{"formula": "the reaction MoCp2Cl2* → Mo(cyclo[CCHCHCHCH])CpCl2* + H* on Mo(110) precovered with 11.4 O per nm²", "case": "1.75 nm² cell", "xc": "rev-vdW-DF2", "remark": "this method missed its lab check on clean surfaces' barriers; the layer has a lower arrangement that the search missed; the layer rearranges into a higher form than its reference, and a lower one may exist; it binds differently on the clean surface", "change in apparent activation energy relative to the clean surface, both measured from the gas phase [eV]": 1.17}
{"formula": "the reaction Ru(hfac)2(CO)2* → Ru(CF3C(O)CC(CF3)O)(hfac)(CO)2* + H* on Ru(0001) precovered with 23.9 B per nm²", "case": "1.59 nm² cell, hfac: hexafluoroacetylacetonate", "xc": "rev-vdW-DF2", "remark": "this method missed its lab check on clean surfaces' barriers; the barrier may be too high, as the path starts above the reactants' lowest state; the search may have missed a lower arrangement of the layer; the clean surface was searched harder than the layer", "change in apparent activation energy relative to the clean surface, both measured from the gas phase [eV]": 2.31}
{"formula": "reaction Ir(EtCp)(chd)* → Ir(EtCp)* + chd* on Ir(111) precovered with 5.6 CO per nm²", "case": "1.61 nm² cell, chd: 1,3-cyclohexadiene", "xc": "optB88-vdW//rev-vdW-DF2", "remark": "the same calculation in rev-vdW-DF2 missed its lab check on clean surfaces' barriers; the barrier may be too high, as the path starts above the reactants' lowest state; the clean surface's value is doubtful; DFT didn't follow the whole path", "change in apparent activation energy relative to the clean surface, both measured from the gas phase [eV]": 0.63}
{"formula": "surface reaction SiH₂Cl₂(a) → SiH₂Cl(a) + Cl(a) on the Si termination of TaSi₂(101̄2) in the presence of 11.8 preadsorbed Si atoms per nm²", "case": "simulation cell of 1.53 nm² in the surface plane", "xc": "r²SCAN+rVV10//rev-vdW-DF2", "remark": "the same calculation in rev-vdW-DF2 missed its lab check on clean surfaces' barriers; it binds differently on the clean surface", "change in apparent activation energy relative to the clean surface, both measured from the gas phase [eV]": 0.89}
{"formula": "the reaction CoCp(CO)2* → Co(CO)2* + (Cp)* on Si-terminated CoSi2(111) precovered with 5.4 CH3 per nm²", "case": "1.49 nm² cell", "xc": "rev-vdW-DF2", "remark": "this method missed its lab check on clean surfaces' barriers; the surface itself rearranges; DFT didn't follow the whole path; the clean surface's value is doubtful", "change in apparent activation energy relative to the clean surface, both measured from the gas phase [eV]": -0.26}
{"formula": "TiF₄* + Al* → TiF₃* + AlF* step on Al-terminated Al₃Ti(110) bearing an Al precoverage of 17.1 atoms per nm²", "case": "simulation cell of 1.4 nm² in the surface plane", "xc": "r²SCAN+rVV10//rev-vdW-DF2", "remark": "the same calculation in rev-vdW-DF2 missed its lab check on clean surfaces' barriers; a structure isn't fully relaxed; the surface itself rearranges; the clean surface's value is doubtful; the barrier may be too low, as DFT didn't follow the whole path; DFT didn't follow the whole path; it binds differently on the clean surface", "change in apparent activation energy relative to the clean surface, both measured from the gas phase [eV]": 1.59}
{"formula": "SiHCl₃* → SiCl₃* + H* on N-precovered, Si-terminated Mo₃Si(110) (11.8 N/nm²)", "case": "simulation cell of 1.35 nm² in the surface plane", "xc": "optB88-vdW//rev-vdW-DF2", "remark": "the same calculation in rev-vdW-DF2 missed its lab check on clean surfaces' barriers; the layer has a lower arrangement that the search missed; the surface itself rearranges; counts from the reactant's rearranged layer; may include a further rebuilding of the surface; it binds differently on the clean surface; the clean surface's value is doubtful", "change in apparent activation energy relative to the clean surface, both measured from the gas phase [eV]": 0.51}
{"formula": "reaction SiH₂I₂* → SiHI₂* + H* on Ru/Si-terminated CsCl-type RuSi(110) precovered with 7.2 Cl per nm²", "case": "simulation cell of 0.97 nm² in the surface plane", "xc": "RPBE//rev-vdW-DF2", "remark": "the surface itself rearranges; the layer rearranges into a higher form than its reference, and a lower one may exist; it binds differently on the clean surface; the clean surface's value is doubtful", "change in apparent activation energy relative to the clean surface, both measured from the gas phase [eV]": 2.59}
{"formula": "the reaction Ni(CH2CHCH2)2* → Ni(CH2CHCH2)(CH2CHCH)* + H* on Ni-terminated δ-Ni2Si(100) (axes b < a < c) precovered with 4.8 I per nm²", "case": "1.05 nm² cell", "xc": "RPBE//rev-vdW-DF2", "remark": "it binds differently on the clean surface", "change in apparent activation energy relative to the clean surface, both measured from the gas phase [eV]": 2.94}
{"formula": "CH₃CH(CH₃)OH(ads) → CH₃C(CH₃)OH(ads) + H(ads) on Me-amd-precovered (2.5 nm⁻²) Rh(111)", "case": "1.57 nm² cell, Me-amd: N,N'-dimethylacetamidinate", "xc": "r²SCAN+rVV10//rev-vdW-DF2", "remark": "the same calculation in rev-vdW-DF2 missed its lab check on clean surfaces' barriers; the slab's lower magnetic state isn't used; it binds differently on the clean surface; the clean surface's cell may differ in width", "change in apparent activation energy relative to the clean surface, both measured from the gas phase [eV]": 0.30}
{"formula": "the reaction Si3H8* → SiH3SiHSiH3* + H* on Co/Si-terminated CoSi(100) precovered with 3.2 Me-amd per nm²", "case": "1.56 nm² cell, Me-amd: N,N'-dimethylacetamidinate", "xc": "RPBE//rev-vdW-DF2", "remark": "the layer has a lower arrangement that the search missed; the barrier may be far too high, as the path may not begin at the reactant's lowest pose; the clean surface's cell may differ in width; the clean surface's value is doubtful", "change in apparent activation energy relative to the clean surface, both measured from the gas phase [eV]": 5.28}
{"formula": "the reaction ScI3* → ScI2* + I* on Al/Sc-terminated Al3Sc(111) precovered with 3.4 CH3CH(CH2)CH3 per nm²", "case": "1.16 nm² cell", "xc": "RPBE//rev-vdW-DF2", "remark": "the barrier may be too high, as the path starts above the reactants' lowest state; the saddle has no imaginary mode on a rigid slab; the layer rearranges into a higher form than its reference, and a lower one may exist", "change in apparent activation energy relative to the clean surface, both measured from the gas phase [eV]": 3.42}
{"formula": "Nb(CH₃)₃Cl₂* → Nb(CH₃)₃Cl* + Cl* on I-precovered, Si-terminated NbSi₂(101̄2) (5.2 I/nm²)", "case": "simulation cell of 1.53 nm² in the surface plane", "xc": "optB88-vdW//rev-vdW-DF2", "remark": "the same calculation in rev-vdW-DF2 missed its lab check on clean surfaces' barriers; the surface itself rearranges; the layer rearranges into a higher form than its reference, and a lower one may exist; it binds differently on the clean surface", "change in apparent activation energy relative to the clean surface, both measured from the gas phase [eV]": 2.60}
{"formula": "reaction AlH(CH3)2* → Al(CH3)2* + H* on Al-terminated RuAl(100) precovered with 1.9 dmbd per nm²", "case": "1.61 nm² cell, dmbd: 2,3-dimethylbutadiene", "xc": "optB88-vdW//rev-vdW-DF2", "remark": "the same calculation in rev-vdW-DF2 missed its lab check on clean surfaces' barriers; the clean surface's cell may differ in width", "change in apparent activation energy relative to the clean surface, both measured from the gas phase [eV]": 0.46}
{"formula": "Pt(CH₃)₂(CO)₂* → Pt(CH₂)(CH₃)(CO)₂* + H* on Si-terminated PtSi(011) (b < a < c) with 5.7 I nm⁻² preadsorbed", "case": "simulation cell of 1.58 nm² in the surface plane", "xc": "RPBE//rev-vdW-DF2", "remark": "the surface itself rearranges; it binds differently on the clean surface", "change in apparent activation energy relative to the clean surface, both measured from the gas phase [eV]": 3.32}
{"formula": "reaction Ni(acac)2* → Ni(CH3C(O)CHC(CH2)O)(acac)* + H* on Ni/Si-terminated NiSi(111) precovered with 7.8 Ni per nm²", "case": "1.54 nm² cell, acac: acetylacetonate", "xc": "RPBE//rev-vdW-DF2", "remark": "it binds differently on the clean surface", "change in apparent activation energy relative to the clean surface, both measured from the gas phase [eV]": 0.23}
{"formula": "reaction H2* → 2 H* on Si-terminated MnP-type RhSi(011) (axes b < a < c) precovered with 8.8 Cl per nm²", "case": "simulation cell of 1.58 nm² in the surface plane", "xc": "rev-vdW-DF2", "remark": "this method missed its lab check on clean surfaces' barriers; it binds differently on the clean surface", "change in apparent activation energy relative to the clean surface, both measured from the gas phase [eV]": -0.23}
{"formula": "the reaction Si2H6* + F* → SiH3SiH2* + HF* on Si-terminated tetragonal WSi2(112) precovered with 14.5 F per nm²", "case": "1.24 nm² cell", "xc": "optB88-vdW//rev-vdW-DF2", "remark": "the same calculation in rev-vdW-DF2 missed its lab check on clean surfaces' barriers; the layer has a lower arrangement that the search missed; the surface itself rearranges; the layer rearranges into a higher form than its reference, and a lower one may exist; may include a further rebuilding of the surface", "change in apparent activation energy relative to the clean surface, both measured from the gas phase [eV]": 1.90}
{"formula": "reaction Ni(dmap)2* → Ni(dmap)* + dmap* on Al/Ni-terminated NiAl(110) precovered with 21.9 Ni per nm²", "case": "1.64 nm² cell, dmap: 1-dimethylamino-2-propoxide", "xc": "r²SCAN+rVV10//rev-vdW-DF2", "remark": "the same calculation in rev-vdW-DF2 missed its lab check on clean surfaces' barriers; may include the slab's own magnetism; the program warned about an electronic state; the clean surface was searched harder than the layer; DFT didn't follow the whole path; it binds differently on the clean surface; the clean surface's value is doubtful", "change in apparent activation energy relative to the clean surface, both measured from the gas phase [eV]": -1.61}